Relaxed structures from a DFT study of As on Ga's site at the P core of the 30° Shockley partial in GaP (F-43m)

They can include metastable forms and reference structures, such as a clean host or a free molecule. Learned potentials proposed many of the starting structures, and made any amorphous part.

The defect in the dipole's cell (AsGa287P288, charge +1, net moment 1 μB), relaxed in r2SCAN:
576
Lattice="20.6184 -18.908 0.9328 19.5518 18.908 -0.8187 0 0 15.4207" pbc="T T T"
P 12.015 9.042 -0.344
Ga 27.612 9.82 -0.262
P 16.531 5.892 -0.174
Ga 25.44 6.672 -0.193
P 18.735 9.031 -0.153
P 25.402 9.036 -0.193
Ga 14.259 9.823 -0.222
P 14.283 12.189 -0.196
P 21.073 2.745 -0.066
Ga 16.598 3.535 -0.111
Ga 23.291 3.531 -0.09
P 23.223 5.891 -0.142
Ga 18.763 6.672 -0.142
Ga 20.96 9.814 -0.146
P 20.957 12.174 -0.111
Ga 16.523 12.971 -0.123
Ga 23.172 12.963 -0.134
P 23.2 15.32 -0.064
Ga 14.63 0.387 0.048
Ga 21.188 0.387 0.044
P 16.589 15.333 -0.04
Ga 18.828 16.135 -0.013
P 12.469 -0.467 0.136
Ga 25.834 -2.745 0.229
Ga 12.532 -2.835 0.265
P 28.171 -6.672 0.387
As 10.288 -6.118 0.431
P 30.428 -3.448 0.389
Ga 30.41 -5.835 0.481
P 10.334 -3.787 0.47
P 7.935 -6.728 0.645
Ga 5.844 -2.783 0.699
Ga 32.694 -2.7 0.827
P 5.907 -0.413 0.829
Ga 3.756 0.428 0.933
P 39.643 -0.405 1.063
Ga 37.438 0.398 1.119
P 32.87 -0.352 1.229
P 4.06 2.773 1.156
Ga 6.333 3.534 1.219
P 6.388 5.897 1.317
Ga 33.165 3.606 1.439
P 33.202 5.96 1.473
Ga 8.641 6.659 1.499
P 9.225 -0.646 1.617
P 10.985 2.681 1.623
P 30.954 2.892 1.609
Ga 28.758 6.726 1.613
P 28.736 9.082 1.641
Ga 10.895 9.859 1.559
Ga 13.213 3.524 1.733
P 13.16 5.885 1.658
P 26.559 5.906 1.726
Ga 15.399 6.675 1.739
P 15.383 9.037 1.718
Ga 24.286 9.806 1.749
P 17.725 2.747 1.84
P 24.408 2.749 1.84
Ga 26.617 3.54 1.778
P 19.882 5.887 1.794
Ga 22.105 6.668 1.787
P 22.07 9.027 1.779
Ga 17.618 9.82 1.772
P 17.63 12.182 1.807
P 24.242 12.164 1.793
Ga 19.857 12.971 1.828
P 28.89 -0.389 1.883
Ga 24.54 0.389 1.937
Ga 19.951 3.53 1.85
P 19.911 15.332 1.908
Ga 22.133 16.134 1.894
P 15.654 -0.397 2.031
P 22.328 -0.402 1.972
Ga 11.308 0.359 1.993
Ga 17.869 0.395 1.989
P 18.012 -16.141 2.12
Ga 20.234 -15.343 2.088
P 20.241 -3.542 2.104
Ga 22.466 -2.758 2.108
Ga 15.796 -2.749 2.127
P 20.298 -12.982 2.161
Ga 15.868 -12.182 2.217
Ga 22.529 -12.196 2.173
P 15.874 -9.824 2.238
P 22.554 -9.834 2.199
Ga 24.79 -9.053 2.243
Ga 18.097 -9.043 2.197
P 18.077 -6.684 2.181
P 24.783 -6.69 2.217
Ga 13.646 -5.898 2.235
Ga 20.302 -5.899 2.167
P 13.581 -3.552 2.225
P 26.977 -3.535 2.198
Ga 29.209 -2.708 2.239
Ga 30.942 0.632 2.241
Ga 27.019 -5.897 2.288
Ga 9.158 -2.919 2.347
P 29.281 -9.868 2.391
Ga 11.409 -9.085 2.356
P 11.407 -6.698 2.438
P 31.534 -6.668 2.443
Ga 6.873 -5.936 2.6
P 6.939 -3.599 2.587
Ga 7.214 0.377 2.639
Ga 33.785 -5.91 2.653
P 33.838 -3.547 2.736
Ga 36.102 -2.775 2.829
P 2.732 -0.406 2.866
Ga 0.531 0.406 2.92
P 36.338 -0.416 3.029
Ga 34.145 0.365 3.125
P 7.504 2.698 3.134
P 34.249 2.758 3.324
Ga 32.094 6.727 3.417
Ga 9.782 3.44 3.477
Ga 29.887 3.697 3.549
P 9.776 5.829 3.457
P 29.857 6.025 3.541
P 12.015 9.041 3.512
Ga 12.014 6.662 3.561
Ga 14.256 9.827 3.634
Ga 27.621 9.832 3.592
P 14.352 2.742 3.703
P 27.728 2.76 3.698
Ga 16.591 3.53 3.749
P 16.527 5.888 3.683
P 23.228 5.891 3.711
Ga 18.76 6.671 3.715
Ga 25.444 6.679 3.661
P 18.735 9.031 3.702
P 25.41 9.039 3.662
Ga 20.961 9.817 3.712
P 14.275 12.195 3.662
Ga 16.516 12.972 3.738
Ga 23.169 12.973 3.74
Ga 27.805 0.375 3.827
P 21.076 2.745 3.786
Ga 23.291 3.53 3.763
P 20.957 12.179 3.751
P 16.572 15.334 3.826
P 23.241 15.337 3.794
Ga 18.808 16.133 3.849
P 19.007 -0.401 3.908
P 25.609 -0.404 3.903
Ga 14.481 0.395 3.931
Ga 21.215 0.388 3.89
P 21.333 -16.136 4.01
Ga 23.57 -15.338 4.022
Ga 19.123 -2.757 4.022
P 12.234 -0.415 4.04
Ga 16.904 -15.347 4.064
P 16.964 -12.981 4.129
P 23.643 -12.979 4.103
Ga 19.187 -12.194 4.096
P 19.203 -9.832 4.122
Ga 21.433 -9.048 4.122
P 21.417 -6.688 4.103
Ga 16.959 -5.903 4.104
Ga 23.65 -5.907 4.129
P 16.906 -3.546 4.052
P 23.593 -3.549 4.058
Ga 12.445 -2.762 4.143
Ga 25.823 -2.754 4.092
Ga 25.886 -12.202 4.167
P 25.92 -9.835 4.184
Ga 14.764 -9.052 4.174
P 14.733 -6.696 4.159
P 28.176 -6.668 4.241
P 30.443 -3.444 4.239
P 12.543 -9.827 4.257
Ga 28.163 -9.047 4.291
Ga 30.416 -5.833 4.333
P 10.222 -3.497 4.347
Ga 10.219 -5.871 4.356
P 8.039 -6.718 4.456
Ga 5.91 -2.775 4.567
P 6.18 -0.417 4.645
Ga 32.731 -2.731 4.67
Ga 31.011 0.628 4.723
Ga 3.931 0.403 4.757
P 39.579 -0.406 4.935
Ga 37.378 0.4 5.003
P 4.089 2.763 5.002
P 33.061 -0.409 5.073
Ga 6.347 3.529 5.059
P 6.397 5.895 5.16
Ga 33.185 3.614 5.273
P 33.207 5.966 5.326
Ga 8.645 6.661 5.346
P 30.99 2.876 5.426
Ga 10.895 9.862 5.413
P 10.945 2.674 5.505
P 13.151 5.876 5.518
Ga 28.751 6.735 5.494
P 28.738 9.082 5.502
Ga 13.197 3.509 5.598
Ga 26.607 3.542 5.614
P 19.886 5.888 5.648
P 26.554 5.906 5.582
Ga 15.394 6.669 5.595
Ga 22.108 6.668 5.639
P 15.38 9.033 5.572
P 22.074 9.027 5.633
Ga 17.617 9.816 5.627
Ga 24.291 9.807 5.602
P 24.276 12.164 5.642
P 29.068 -0.339 5.728
P 17.731 2.748 5.692
P 24.4 2.747 5.697
Ga 19.955 3.531 5.703
P 17.629 12.178 5.662
Ga 19.855 12.971 5.686
Ga 22.138 16.141 5.737
P 15.676 -0.403 5.828
P 22.304 -0.405 5.843
Ga 17.882 0.394 5.81
Ga 24.508 0.387 5.817
P 19.916 15.333 5.755
Ga 20.223 -15.34 5.946
P 17.998 -16.139 5.978
P 20.294 -12.98 6.017
Ga 22.525 -12.189 6.029
P 18.067 -6.684 6.035
Ga 20.295 -5.902 6.022
P 13.58 -3.564 6.04
P 20.235 -3.544 5.964
P 27 -3.518 6.049
Ga 15.788 -2.758 5.968
Ga 22.46 -2.761 5.966
Ga 11.176 0.371 6.045
Ga 15.871 -12.178 6.07
P 15.871 -9.821 6.096
P 22.555 -9.828 6.053
Ga 18.094 -9.042 6.053
Ga 24.793 -9.047 6.099
P 24.792 -6.682 6.07
Ga 13.619 -5.919 6.09
Ga 27.031 -5.885 6.141
Ga 29.238 -2.676 6.087
P 29.283 -9.867 6.243
Ga 11.413 -9.081 6.192
P 11.409 -6.73 6.182
P 31.531 -6.666 6.3
Ga 6.931 -5.966 6.411
Ga 9.143 -2.873 6.395
Ga 33.78 -5.907 6.519
P 6.941 -3.62 6.471
P 33.825 -3.543 6.615
Ga 36.084 -2.763 6.697
P 2.761 -0.397 6.658
Ga 0.556 0.407 6.729
Ga 7.078 0.417 6.694
P 36.268 -0.399 6.927
Ga 34.057 0.425 7.048
P 7.461 2.742 7.014
P 9.153 -0.585 7.066
P 34.236 2.792 7.189
Ga 9.757 3.468 7.347
P 9.767 5.848 7.317
Ga 32.09 6.726 7.274
Ga 29.894 3.594 7.384
P 29.874 5.955 7.387
Ga 12.011 6.669 7.417
P 12.015 9.045 7.367
Ga 27.615 9.83 7.442
P 27.711 2.775 7.543
P 16.535 5.897 7.537
Ga 25.439 6.671 7.518
P 25.408 9.03 7.516
Ga 14.259 9.825 7.489
P 14.282 12.191 7.515
Ga 27.883 0.421 7.62
P 14.376 2.744 7.555
P 21.072 2.743 7.644
Ga 16.602 3.542 7.6
Ga 23.289 3.53 7.62
P 23.222 5.889 7.568
Ga 18.766 6.676 7.569
P 18.738 9.034 7.558
Ga 20.963 9.816 7.566
P 20.963 12.177 7.603
Ga 16.521 12.973 7.59
Ga 23.18 12.963 7.582
P 23.205 15.322 7.648
P 25.669 -0.392 7.73
P 16.587 15.334 7.672
Ga 18.826 16.137 7.7
P 12.475 -0.439 7.848
P 18.97 -0.398 7.771
Ga 14.632 0.401 7.76
Ga 21.186 0.385 7.754
P 21.34 -16.136 7.856
Ga 16.904 -15.343 7.925
Ga 23.578 -15.34 7.866
P 16.891 -3.541 7.907
P 23.603 -3.542 7.909
Ga 19.11 -2.754 7.878
Ga 25.834 -2.746 7.939
P 16.964 -12.979 7.985
P 23.645 -12.981 7.95
Ga 19.187 -12.193 7.953
Ga 25.89 -12.209 8.015
P 19.207 -9.831 7.975
P 25.92 -9.84 8.037
Ga 14.752 -9.048 8.032
Ga 21.436 -9.046 7.977
P 14.729 -6.689 8.015
P 21.426 -6.686 7.952
Ga 16.951 -5.9 7.961
Ga 23.657 -5.903 7.981
Ga 12.495 -2.802 7.983
P 12.529 -9.822 8.115
Ga 28.162 -9.05 8.145
P 28.172 -6.671 8.097
P 30.428 -3.448 8.099
Ga 10.309 -6.054 8.151
Ga 30.41 -5.835 8.191
P 10.348 -3.74 8.169
P 8.067 -6.736 8.298
Ga 5.853 -2.782 8.412
Ga 32.694 -2.698 8.538
P 5.904 -0.408 8.541
Ga 3.754 0.429 8.645
P 39.642 -0.404 8.775
Ga 37.438 0.399 8.83
P 32.869 -0.351 8.939
P 4.058 2.776 8.867
Ga 6.326 3.547 8.931
P 6.386 5.906 9.029
Ga 33.166 3.605 9.15
P 33.203 5.956 9.182
Ga 8.64 6.663 9.21
P 9.215 -0.594 9.329
P 10.988 2.699 9.335
P 30.953 2.894 9.321
Ga 28.758 6.729 9.323
P 28.743 9.079 9.346
Ga 10.895 9.86 9.27
Ga 13.217 3.534 9.442
P 13.163 5.893 9.369
P 26.56 5.904 9.436
Ga 15.402 6.68 9.45
P 15.385 9.041 9.429
Ga 26.617 3.539 9.488
P 19.885 5.89 9.504
Ga 22.109 6.671 9.496
P 22.078 9.031 9.488
Ga 17.62 9.822 9.483
Ga 24.297 9.812 9.452
P 17.632 12.184 9.519
P 24.294 12.171 9.488
Ga 19.86 12.972 9.539
P 28.89 -0.388 9.594
Ga 24.541 0.389 9.647
P 17.727 2.749 9.55
P 24.408 2.748 9.551
Ga 19.952 3.532 9.56
P 19.913 15.333 9.619
Ga 22.136 16.135 9.602
P 15.656 -0.397 9.739
P 22.328 -0.402 9.682
Ga 11.309 0.379 9.701
Ga 17.869 0.396 9.699
P 18.011 -16.14 9.83
Ga 20.233 -15.342 9.799
P 20.242 -3.542 9.811
Ga 15.789 -2.753 9.836
Ga 22.467 -2.758 9.817
P 20.298 -12.981 9.871
Ga 15.868 -12.184 9.926
Ga 22.529 -12.196 9.883
P 15.876 -9.826 9.943
P 22.553 -9.834 9.908
Ga 18.098 -9.044 9.904
P 18.088 -6.685 9.876
P 24.783 -6.69 9.926
Ga 20.309 -5.9 9.87
P 13.582 -3.559 9.922
P 26.977 -3.535 9.908
Ga 24.79 -9.053 9.954
Ga 13.625 -5.917 9.954
Ga 27.019 -5.897 9.998
Ga 9.183 -2.879 10.013
Ga 29.208 -2.708 9.95
Ga 30.942 0.633 9.953
P 29.281 -9.866 10.102
Ga 11.419 -9.078 10.072
P 11.416 -6.727 10.085
P 31.533 -6.667 10.154
Ga 6.953 -5.955 10.238
P 6.973 -3.605 10.281
Ga 7.212 0.397 10.345
Ga 33.783 -5.909 10.365
P 33.837 -3.546 10.447
Ga 36.1 -2.774 10.54
P 2.731 -0.405 10.578
Ga 0.531 0.407 10.632
P 36.338 -0.415 10.74
Ga 34.145 0.365 10.837
P 7.499 2.711 10.845
P 34.249 2.758 11.036
Ga 32.1 6.72 11.131
Ga 9.779 3.444 11.188
P 9.776 5.833 11.17
P 12.015 9.042 11.224
Ga 29.886 3.702 11.261
P 29.859 6.03 11.254
Ga 12.014 6.663 11.272
Ga 14.257 9.828 11.345
Ga 27.631 9.837 11.289
P 14.353 2.744 11.411
P 27.729 2.762 11.409
P 16.529 5.89 11.393
P 23.231 5.894 11.422
Ga 18.762 6.673 11.425
Ga 25.448 6.682 11.368
P 18.739 9.034 11.412
P 25.418 9.043 11.369
Ga 20.966 9.819 11.419
P 14.276 12.196 11.372
Ga 16.516 12.973 11.448
Ga 23.195 12.972 11.426
Ga 27.805 0.376 11.538
P 21.079 2.747 11.497
Ga 16.593 3.532 11.458
Ga 23.293 3.533 11.473
P 20.975 12.182 11.454
P 16.572 15.334 11.536
P 23.25 15.336 11.498
P 19.011 -0.397 11.618
P 25.609 -0.403 11.614
Ga 14.485 0.397 11.636
Ga 21.218 0.391 11.6
Ga 18.808 16.133 11.558
P 21.332 -16.135 11.721
Ga 23.57 -15.338 11.734
Ga 19.129 -2.753 11.73
P 12.239 -0.416 11.742
Ga 16.904 -15.347 11.775
P 16.964 -12.981 11.839
P 23.642 -12.979 11.815
Ga 19.187 -12.194 11.807
P 19.204 -9.831 11.832
Ga 21.433 -9.047 11.832
P 14.787 -6.7 11.841
P 21.419 -6.687 11.812
Ga 16.995 -5.901 11.803
Ga 23.651 -5.907 11.839
P 16.916 -3.544 11.756
P 23.593 -3.548 11.768
Ga 12.453 -2.763 11.832
Ga 25.823 -2.754 11.802
Ga 25.885 -12.201 11.881
P 25.919 -9.834 11.896
Ga 14.775 -9.055 11.883
P 30.442 -3.444 11.95
P 12.557 -9.841 11.964
Ga 28.162 -9.046 12.003
P 28.174 -6.668 11.952
Ga 10.261 -5.883 11.974
Ga 30.414 -5.832 12.044
P 10.232 -3.505 12.025
P 8.071 -6.714 12.154
Ga 5.923 -2.783 12.246
P 6.186 -0.422 12.346
Ga 32.731 -2.731 12.381
Ga 31.01 0.628 12.434
Ga 3.936 0.401 12.466
P 39.579 -0.406 12.646
Ga 37.378 0.401 12.714
P 4.09 2.761 12.712
P 33.06 -0.409 12.784
Ga 6.348 3.527 12.773
P 6.397 5.893 12.874
Ga 33.187 3.612 12.987
P 33.21 5.963 13.041
P 30.99 2.876 13.137
Ga 8.645 6.661 13.058
Ga 10.895 9.861 13.124
P 10.943 2.661 13.216
P 13.149 5.871 13.229
Ga 28.757 6.75 13.206
P 28.748 9.108 13.213
Ga 13.194 3.502 13.307
Ga 26.611 3.549 13.324
P 26.559 5.916 13.292
Ga 15.392 6.667 13.304
Ga 22.109 6.669 13.348
P 15.38 9.031 13.282
P 22.075 9.028 13.343
Ga 17.617 9.816 13.336
Ga 24.293 9.804 13.304
P 24.278 12.161 13.348
P 29.068 -0.338 13.439
P 17.733 2.75 13.402
P 24.403 2.752 13.407
Ga 19.956 3.533 13.414
P 19.886 5.89 13.358
P 17.633 12.178 13.368
Ga 19.861 12.97 13.387
Ga 22.142 16.139 13.439
P 15.681 -0.398 13.535
Ga 17.888 0.398 13.52
Ga 24.51 0.391 13.527
P 19.919 15.332 13.462
P 22.307 -0.403 13.553
P 17.998 -16.138 13.689
Ga 20.223 -15.34 13.658
P 20.294 -12.979 13.728
Ga 22.525 -12.188 13.74
P 18.079 -6.682 13.748
Ga 20.303 -5.9 13.735
P 13.601 -3.559 13.733
P 20.239 -3.542 13.674
Ga 22.463 -2.759 13.677
Ga 15.808 -2.749 13.673
Ga 11.18 0.353 13.747
Ga 15.874 -12.179 13.783
P 15.877 -9.821 13.807
P 22.554 -9.827 13.764
Ga 18.1 -9.041 13.765
Ga 24.792 -9.046 13.812
P 11.535 -6.726 13.759
P 24.79 -6.682 13.783
Ga 13.721 -5.902 13.765
P 26.999 -3.517 13.76
Ga 29.237 -2.676 13.798
Ga 11.435 -9.084 13.891
Ga 27.029 -5.884 13.853
P 29.283 -9.867 13.954
P 31.531 -6.666 14.011
Ga 6.926 -5.957 14.082
Ga 9.14 -2.921 14.061
Ga 33.78 -5.907 14.229
P 6.932 -3.622 14.174
P 33.825 -3.543 14.326
Ga 36.085 -2.764 14.407
P 2.764 -0.4 14.366
Ga 0.558 0.406 14.438
Ga 7.09 0.391 14.398
P 36.268 -0.399 14.637
P 7.469 2.721 14.722
P 9.167 -0.639 14.772
Ga 34.058 0.423 14.759
P 34.237 2.79 14.902
P 9.768 5.842 15.027
Ga 32.091 6.729 14.986
Ga 9.758 3.46 15.057
Ga 29.895 3.596 15.093
P 29.874 5.96 15.098
Ga 12.01 6.665 15.127
Ga 27.883 0.423 15.331
P 14.37 2.731 15.265
P 27.712 2.778 15.254
P 25.67 -0.39 15.44
P 18.972 -0.396 15.482
P 21.341 -16.137 15.567
Ga 16.904 -15.343 15.637
Ga 23.579 -15.342 15.576
P 16.896 -3.538 15.619
P 23.603 -3.541 15.621
Ga 19.116 -2.752 15.589
P 16.965 -12.979 15.698
P 23.646 -12.982 15.661
Ga 19.187 -12.193 15.665
Ga 25.891 -12.211 15.728
P 19.208 -9.83 15.689
P 25.92 -9.842 15.749
Ga 14.763 -9.048 15.743
Ga 21.436 -9.045 15.69
P 14.745 -6.687 15.725
P 21.424 -6.685 15.669
Ga 16.968 -5.897 15.676
Ga 23.656 -5.902 15.694
P 12.534 -9.811 15.826
Ga 28.162 -9.051 15.856
